{"formula": "MgHf(BO3)2", "sg": "R-3", "xc": "r2SCAN, quasi-harmonic to first order", "mean linear thermal expansion coefficient at room temperature from r2SCAN [ppm/°C]": 6.6, "mean linear CTE (300–1000 K, r2SCAN) [ppm/°C]": 8.1, "thermodynamic Gruneisen parameter γ_th at room temperature from the r2SCAN meta-GGA": 1.06, "constant-volume thermal pressure coefficient at room temperature from the r2SCAN functional [MPa/K]": 2.79, "r2SCAN lattice thermal expansion coefficient (1/a)(da/dT) at room temperature [ppm/°C]": 3.1, "r2SCAN lattice thermal expansion coefficient (1/b)(db/dT) at room temperature [ppm/°C]": 3.1}
{"formula": "Co2Pt", "sg": "I4/mmm", "xc": "DFT (r2SCAN)", "magnetic moment per atom [μ_B/atom]": 1.47}
{"formula": "NaSrHgBi", "sg": "F-43m", "xc": "r2SCAN with spin-orbit coupling", "r2SCAN spin splitting at the conduction band minimum [meV]": 100, "linear spin-splitting coefficient at the conduction band minimum (r2SCAN) [eV Å]": 2.09, "r2SCAN Rashba fraction of the CBM spin texture [%]": 100, "uniaxial spin fraction at the CB edge (r2SCAN) [%]": 50, "r²SCAN-calculated overall uniaxial share of spin polarisation at the conduction band edge [%]": 33, "valence-band-edge valley splitting calculated with r²SCAN [meV]": 0.000}
{"formula": "Sc5Pt2Au3PbSn2Bi2", "sg": "P63mc", "xc": "hybrid DFT (HSE06)", "V/N [Å3/atom]": 21.9}
{"formula": "Nd2Mn2O7", "sg": "Fd-3m", "xc": "r2SCAN+U", "V/N [Å3/atom]": 12.0}
{"formula": "Ti2GeO6", "sg": "P42/mnm", "xc": "Meep, on r2SCAN with the gap of HSE06", "flat-lens zone efficiency at λ = 532 nm [%]": 51}
{"formula": "TlCuCd2Sb2Se2S4", "sg": "I-4", "xc": "Boltzmann equation in the hybrid HSE06", "HSE06 coherence fraction κ_C/(κ_P + κ_C) at room temperature [%]": 57, "anisotropy factor κ_lat(max)/κ_lat(min) at room temperature from the BTE with the HSE06 hybrid functional": 1.20, "phonon thermal conductivity κ_ph in the direction where it is lowest, from the Boltzmann equation with HSE06 at room temperature [W m-1 K-1]": 0.26, "mode-averaged phonon linewidth normalized by frequency at room temperature with the HSE06 hybrid functional [%]": 6.3, "average lattice thermal conductivity at room temperature from the Boltzmann transport equation (HSE06) [W m-1 K-1]": 0.27}
{"formula": "V2CH2", "sg": "P-3m1", "xc": "DFT (r2SCAN)", "electron-phonon resistivity at 300 K [μΩ·cm]": 12.5}
{"formula": "Li2BaGa2O2N2", "sg": "P42/m", "xc": "DFT-LDA", "magnetic moment per atom [μ_B/atom]": 0.00}
{"formula": "Pb2GaSbSe5", "sg": "Pnma", "xc": "DFT (r2SCAN)", "bulk elastic modulus [GPa]": 18}
{"formula": "Sc2SnS5", "sg": "Imm2", "xc": "DFT (r2SCAN)", "formation energy per atom [eV per atom]": -1.51}
{"formula": "Sc4Ge2O4Te", "sg": "C2/c", "xc": "DFT (r2SCAN)", "formation energy per atom [eV per atom]": -2.61}